WS3 (space group Pm-3m), +1.5% biaxial strain in the (001) plane by PBEsol (remark: doubtful) -> energy relative to the unstrained structure 7.917 meV per atom
TiRuIrAl (space group No. 99), +2% uniaxial strain along [110] by PET-OMat-S (machine-learned potential) -> energy relative to the unstrained structure 5.302 meV per atom, applied uniaxial stress (σ > 0 for tension) 5.928 GPa
beta-beryllium oxide, +1% biaxial strain in the (001) plane by PBEsol -> energy relative to the unstrained structure 1.655 meV per atom, average in-plane stress (tensile positive) 4.033 GPa
In3GaAl2Sb6 (space group No. 8), -0.8% biaxial strain in the (100) plane by PET-OMAD-S+D3(BJ) (machine-learned potential) -> energy relative to the unstrained structure 1.142 meV per atom, average in-plane stress (tensile positive) -0.763 GPa
α-lithium aluminate, +0.5% biaxial strain in the (11-20) plane by LDA -> energy relative to the unstrained structure 0.323 meV per atom, average in-plane stress (tensile positive) 1.839 GPa
ordered Sn0.75Ge0.25 (space group No. 115), -0.8% biaxial strain in the (001) plane by GFN1-xTB (tight binding) -> energy relative to the unstrained structure 0.743 meV per atom, average in-plane stress (tensile positive) -0.506 GPa
MoPb2 (space group P6422), -1.5% uniaxial strain along [1-100] by MACE-MPA-0 (machine-learned potential) -> energy relative to the unstrained structure 1.122 meV per atom, applied uniaxial stress (σ > 0 for tension) -1.119 GPa
ordered In0.25Ga0.75Se0.75S0.25 (space group No. 156), +1.6% biaxial strain in the (0001) plane, other dimensions held by PBE+D3(BJ) -> energy relative to the unstrained structure 3.750 meV per atom, average in-plane stress (tensile positive) 1.676 GPa
rutile TiO2 (space group P42/mnm), +3% shear strain between [100] and [001] by PBEsol -> energy relative to the unstrained structure 3.461 meV per atom, shear stress component 3.573 GPa
ScTaB2 (space group Pmn21), +0.75% biaxial strain in the (010) plane by PET-OMat-S (machine-learned potential) -> energy relative to the unstrained structure 2.007 meV per atom, average in-plane stress (tensile positive) 3.414 GPa
SnSe2 (tin diselenide), two-dimensional structure, +0.5% biaxial strain in its plane by PBE -> energy relative to the unstrained structure 0.463 meV per atom, mean in-plane stress (σ_xx + σ_yy)/2 (negative in compression) 0.359 N/m
Si3GeSn2 (space group No. 44), +1.5% biaxial strain in the (001) plane, other dimensions held by GFN1-xTB (tight binding) -> energy relative to the unstrained structure 5.473 meV per atom, average in-plane stress (tensile positive) 2.212 GPa
RuNiGe2 (space group No. 4), +1.5% biaxial strain in the (010) plane by r2SCAN (remark: doubtful: it includes the strain energy of another functional's geometry) -> energy relative to the unstrained structure 10.27 meV per atom
SnO (tin monoxide) (space group No. 31), -1% uniaxial strain along [001] by PBE+D3(BJ) -> energy relative to the unstrained structure 0.178 meV per atom, applied uniaxial stress (σ > 0 for tension) -0.135 GPa
Al3P2As (space group No. 25), +1.2% shear strain between [001] and [100] by PET-MAD-S 1.6 (machine-learned potential) -> energy relative to the unstrained structure 0.597 meV per atom, shear stress component 0.729 GPa
enargite Cu3AsS4, +0.5% biaxial strain in the (001) plane by PBE+D3(BJ) -> energy relative to the unstrained structure 0.455 meV per atom, average in-plane stress (tensile positive) 0.809 GPa
In3P2As (space group No. 156), -1.5% biaxial strain in the (0001) plane by r2SCAN -> energy relative to the unstrained structure 5.366 meV per atom, average in-plane stress (tensile positive) -2.178 GPa
ordered BaZr0.5Ti0.5O3 (space group No. 123), -1.5% biaxial strain in the (110) plane by PET-OMAD-S (machine-learned potential) -> energy relative to the unstrained structure 6.688 meV per atom, average in-plane stress (tensile positive) -5.440 GPa
WNb2Mo3Co7 (space group R3m), +1.5% biaxial strain in the (11-20) plane by MACE-MPA-0 (machine-learned potential) -> energy relative to the unstrained structure 6.640 meV per atom, average in-plane stress (tensile positive) 5.269 GPa
ordered W0.5Mo0.5O3, two-dimensional structure, +1.5% biaxial strain in its plane by PET-OMat-S (machine-learned potential) -> energy relative to the unstrained structure 5.811 meV per atom, mean in-plane stress (σ_xx + σ_yy)/2 (negative in compression) 3.318 N/m
Mn2CoNiP2 (space group P21/m), +4.5% shear strain between [001] and [010] by SevenNet-0 (machine-learned potential) -> energy relative to the unstrained structure 4.506 meV per atom, shear stress component 2.851 GPa
ZnSnO3 (zinc metastannate) (space group No. 12), +2.4% uniaxial strain along [010] by r2SCAN -> energy relative to the unstrained structure 4.983 meV per atom, applied uniaxial stress (σ > 0 for tension) 5.433 GPa
Pd3AuSn2 (space group P-3m1), +2% uniaxial strain along [1-100], other dimensions held by PET-OMat-S (machine-learned potential) -> energy relative to the unstrained structure 3.256 meV per atom, applied uniaxial stress (σ > 0 for tension) 2.863 GPa
GeBi2Te4, sheet, -1% uniaxial strain along a shortest lattice vector by PBEsol -> energy relative to the unstrained structure 0.682 meV per atom, uniaxial stress (tension positive) -0.839 N/m